Computed values

formula  symmetry  case  theory  result
Hf3TiAl2C2  P3m1  -  PET-MAD-S 1.6 (machine-learned potential)  lowest zone-centre optic mode frequency (negative when imaginary) 61.46 1/cm
K$_{3}$TaO$_{8}$ (potassium tantalum oxide)  I$\bar{4}$2m  -  PBEsol  lowest zone-centre optic mode frequency (negative when imaginary) 29.91 1/cm; average high-frequency dielectric constant 2.759; mean long-wavelength refractive index 1.661; refractive index difference n$_{e}$ − n$_{o}$ 0.015
SnGe$_{3}$ (tin germanide)  P$\bar{3}$m1  +0.8% biaxial strain in the (0001) plane  GFN1-xTB (tight binding)  lowest zone-centre optic mode frequency (negative when imaginary) 30.01 1/cm
InAlO$_{3}$ (indium aluminum oxide)  Cm  -  SevenNet-l3i5+D3(BJ) (machine-learned potential)  lowest zone-centre optic mode frequency (negative when imaginary) 91.33 1/cm
Ta2TiVGe4  P2/m  -  PET-OMat-S (machine-learned potential)  lowest zone-centre optic mode frequency (negative when imaginary) -36.22 1/cm
TaNbSb$_{2}$ (tantalum niobium antimonide)  Imm2  -  PET-MAD-S 1.6 (machine-learned potential)  lowest zone-centre optic mode frequency (negative when imaginary) 100.8 1/cm
PbZnTe$_{2}$ (lead zinc telluride)  -  two-dimensional structure, +0.5% biaxial strain in its plane  AM05  lowest zone-centre optic mode frequency (negative when imaginary) 18.60 1/cm
SnGeO$_{4}$  I$\bar{4}$m2  +1.2% uniaxial strain along [001]  PET-OMAD-S (machine-learned potential)  lowest zone-centre optic mode frequency (negative when imaginary) 147.4 1/cm